Within r²SCAN, Mg2PdAu8 (C2/m) is found to have an E_form of -0.34 eV/atom. Hf2TiIn3 (Cmmm) was studied in r²SCAN, where its E_form equals -0.26 eV/atom. Within r²SCAN, RbTaMoO6 (Imma) is found to have an E_form of -2.56 eV/atom. Zr3Fe2Rh (P4/mmm) was studied in r²SCAN, where its E_form equals -0.33 eV/atom. Within r²SCAN, La2AgGa7 (P-4m2) is found to have an E_form of -0.57 eV/atom. SrCu2(SeO3)2Cl2 (P21) was studied in r²SCAN, where its E_form equals -1.29 eV/atom. In experiments on CuI (F-43m), the formation enthalpy is -67.8 kJ/mol, or -0.351 eV/atom (marshite, 298 K). Within r2SCAN+rVV10, γ-CuI is found to have an E_form of -0.17 eV/atom. Within r²SCAN, sillenite Bi12ZnO20 is found to have an E_form of -1.22 eV/atom. Within r²SCAN, PtCu4Ga (P-3m1) is found to have an E_form of -0.17 eV/atom. Within r²SCAN, CaPdSi (Imm2) is found to have an E_form of -0.80 eV/atom. Within r²SCAN, SrAlOsO6 (P312) is found to have an E_form of -2.20 eV/atom. Sc4RuTe (P2_1/m) was studied in r²SCAN, where its E_form equals -0.62 eV/atom. Sc12ZnIn3 (P4/mmm) was studied in r²SCAN, where its E_form equals -0.30 eV/atom. Within r²SCAN, BaAu2Sn2 (I4/mmm) is found to have an E_form of -0.61 eV/atom. Within r²SCAN, Y2Cu2Ga3 (C2/m) is found to have an E_form of -0.51 eV/atom. Rb4Ta2S11 (Pca2_1) was studied in r2SCAN+rVV10, where its E_form equals -1.11 eV/atom.